Simulation summary

froodite (PdBi2) | r2SCAN | 4d orbital population per Pd atom (occupied states): 9.3 | Pd 4d-band center vs. E_F (occupied states): -3.31 eV | 6s orbital population per Bi atom (occupied states): 1.9 | Bi 6s-band center vs. E_F (occupied states): -10.91 eV | 6p orbital population per Bi atom (occupied states): 3.1 | Bi 6p-band center vs. E_F (occupied states): -2.98 eV
orthorhombic Ti4InN (titanium indium nitride) (space group #63) | r2SCAN | 2p orbital population per N atom (occupied states): 4.2 | N 2p-band center vs. E_F (occupied states): -5.29 eV
tetragonal ZnAu2SiTe4 (space group #121) | r2SCAN+rVV10 | 5d orbital population per Au atom (occupied states): 9.7 | Au 5d-band center vs. E_F (occupied states): -4.30 eV | 3d orbital population per Zn atom (occupied states): 10 | Zn 3d-band center vs. E_F (occupied states): -7.87 eV | 3p orbital population per Si atom (occupied states): 2.5 | 5s orbital population per Te atom (occupied states): 1.8
trigonal Mg2Ir3Sn intermetallic (space group #164) | r2SCAN | 5d orbital population per Ir atom (occupied states): 8.4 | Ir 5d-band center vs. E_F (occupied states): -2.58 eV | 5s orbital population per Sn atom (occupied states): 1.3 | Sn 5s-band center vs. E_F (occupied states): -8.95 eV | 5p orbital population per Sn atom (occupied states): 2.9 | Sn 5p-band center vs. E_F (occupied states): -4.65 eV
Tl2NpO4 (space group I4/mmm) | r2SCAN+U | 5f orbital population per Np atom (occupied states): 3.6 | centroid of the occupied Np 5f PDOS (E_VBM = 0): -1.80 eV | 2p orbital population per O atom (occupied states): 4.5 | centroid of the occupied O 2p PDOS (E_VBM = 0): -2.54 eV
inverse weberite MnGaF5·2H2O | r2SCAN+U | 2p orbital population per O atom (occupied states): 5.1 | centroid of the occupied O 2p PDOS (E_VBM = 0): -4.62 eV | 1s orbital population per H atom (occupied states): 0.3 | centroid of the occupied H 1s PDOS (E_VBM = 0): -7.68 eV | 2p orbital population per F atom (occupied states): 5.6 | centroid of the occupied F 2p PDOS (E_VBM = 0): -4.27 eV
Bi2Ti2O7 (space group Ima2) | r2SCAN | 6s orbital population per Bi atom (occupied states): 1.7 | centroid of the occupied Bi 6s PDOS (E_VBM = 0): -7.94 eV | 6p orbital population per Bi atom (occupied states): 1.3 | centroid of the occupied Bi 6p PDOS (E_VBM = 0): -3.77 eV | 3d orbital population per Ti atom (occupied states): 1.9 | centroid of the occupied Ti 3d PDOS (E_VBM = 0): -3.24 eV
beta-GaO(OH) (space group Pmn21) | r2SCAN | 4s orbital population per Ga atom (occupied states): 0.5 | centroid of the occupied Ga 4s PDOS (E_VBM = 0): -5.57 eV | 4p orbital population per Ga atom (occupied states): 0.8 | centroid of the occupied Ga 4p PDOS (E_VBM = 0): -3.43 eV | 2p orbital population per O atom (occupied states): 4.9 | centroid of the occupied O 2p PDOS (E_VBM = 0): -2.56 eV
BaIn6Sn2 (space group P4/mmm) | r2SCAN | 5s orbital population per Sn atom (occupied states): 1.5 | Sn 5s-band center vs. E_F (occupied states): -7.08 eV | 5p orbital population per Sn atom (occupied states): 3.0 | Sn 5p-band center vs. E_F (occupied states): -2.53 eV
monoclinic Mg3Pt2Zn2 intermetallic (space group #12) | r2SCAN | 5d orbital population per Pt atom (occupied states): 9.4 | Pt 5d-band center vs. E_F (occupied states): -3.42 eV | 3d orbital population per Zn atom (occupied states): 10 | Zn 3d-band center vs. E_F (occupied states): -7.56 eV
tetragonal TiFe2Zn intermetallic (space group #123) | r2SCAN | 3d orbital population per Ti atom (occupied states): 3.1 | Ti 3d-band center vs. E_F (occupied states): -2.20 eV | 3d orbital population per Fe atom (occupied states): 6.9 | Fe 3d-band center vs. E_F (occupied states): -2.48 eV | 3d orbital population per Zn atom (occupied states): 9.9 | Zn 3d-band center vs. E_F (occupied states): -7.58 eV
orthorhombic Sr2Ge3 (strontium germanide) (space group #63) | r2SCAN | 4s orbital population per Ge atom (occupied states): 1.6 | Ge 4s-band center vs. E_F (occupied states): -8.40 eV | 4p orbital population per Ge atom (occupied states): 3.2 | Ge 4p-band center vs. E_F (occupied states): -2.62 eV
hexagonal Na3Bi (space group #194) | r2SCAN+rVV10 | 6s orbital population per Bi atom (occupied states): 1.8 | centroid of the occupied Bi 6s PDOS (E_VBM = 0): -9.61 eV | 6p orbital population per Bi atom (occupied states): 4.7 | centroid of the occupied Bi 6p PDOS (E_VBM = 0): -0.98 eV
SrPt2GaGe (space group P4/nmm) | r2SCAN | 5d orbital population per Pt atom (occupied states): 9.1 | Pt 5d-band center vs. E_F (occupied states): -3.63 eV | 4s orbital population per Ga atom (occupied states): 1.4 | Ga 4s-band center vs. E_F (occupied states): -6.84 eV | 4p orbital population per Ga atom (occupied states): 2.3 | Ga 4p-band center vs. E_F (occupied states): -3.39 eV
rhombohedral MgAu4Zn2Ga intermetallic (space group #166) | r2SCAN | 5d orbital population per Au atom (occupied states): 9.7 | Au 5d-band center vs. E_F (occupied states): -5.28 eV | 3d orbital population per Zn atom (occupied states): 10 | Zn 3d-band center vs. E_F (occupied states): -8.00 eV | 4s orbital population per Ga atom (occupied states): 1.5 | Ga 4s-band center vs. E_F (occupied states): -7.02 eV
monoclinic Ba6Bi2PSe (space group #14) | r2SCAN+rVV10 | 3p orbital population per P atom (occupied states): 5.0 | P 3p-band center vs. E_F (occupied states): -1.99 eV | 4p orbital population per Se atom (occupied states): 5.5 | Se 4p-band center vs. E_F (occupied states): -3.62 eV